First-principles data

crystal	space group	system	method	remark	isotropic component of the ¹⁷⁷Hf hyperfine tensor [MHz]	dipolar ¹⁷⁷Hf hyperfine coupling constant T (A∥ = a_iso + 2T) [MHz]
HfO2	Pca21	Al on Hf's site next to F on O's site, charge +1, spin 1/2, on the O site with 3 Hf at a mean 2.10 Å, about C1 symmetry, nucleus: Hf with 7 O at 2.08 to 2.24 Å, 3.6 Å from the atom with the most spin	r²SCAN on HSE06 geometries	a lower, rearranged state exists; the electron may be partly the host's own; the isotropic part lacks core polarization	-10.9	0.26